We ran r2SCAN on Hf2Zr2O in P4/mmm and found that its elongation of the equilibrium crystal habit is 1.02, its flatness of the crystal's equilibrium form is 1, its average surface energy of the equilibrium crystal shape is 1.798 J/m^2, its formation energy E_f of 5 nm NPs is -0.893 eV atom⁻¹ and its equilibrium morphology sphericity is 0.94.